Calculated properties

Crystal & Symmetry & System & Method & Remark & Result \\
\hline
(0001)-oriented trigonal CaRu2O6 surface & P-31m & outermost layer half a plane of Ca, subsurface 3 O & DFT (r2SCAN) & - & surface energy σ 0.86 J m-2 \\
rhombohedral In3Te4 & R-3m & - & r2SCAN+rVV10 & - & nearest-neighbour bond length d(In–Te) 2.87 Å \\
(10-10)-oriented quartz-type GeO2 surface & - & outermost layer Ge, subsurface O, from the bulk band edges & hybrid DFT (HSE06) & - & ionization potential (IP) 11.02 eV \\
(100)-oriented orthorhombic In4Te3 surface & Pnnm & outermost layer In, subsurface InTe3, from the bulk band edges & r2SCAN+rVV10 & - & ionization potential (IP) 5.12 eV \\
(110)-oriented cubic BaTiO3 surface & Pm-3m & outermost layer half a plane of O, subsurface BaTiO & DFT (r2SCAN) & - & mean of the two principal surface stresses (tension positive) -1.3 N/m \\
(110)-oriented tetragonal PtO surface & P42/mmc & outermost layer half a plane of O, subsurface Pt & DFT (r2SCAN) & - & workfunction 6.19 eV \\
(11-1)-oriented monoclinic Cu2Ga2SeS3 surface & C2 & outermost layer CuGaSeS, subsurface Cu, from the bulk band edges & DFT (r2SCAN) & - & electron affinity 4.12 eV \\
hexagonal La2O3 & P-3m1 & N on O's site next to Si on La's site & hybrid DFT (HSE06) & N_O–Si_La(+6) may not be converged; N_O–Si_La(+5) may not be converged & trap level Et − Ev (+6/+5) 1.28 eV; trap depth Ec − Et (+6/+5) 4.03 eV \\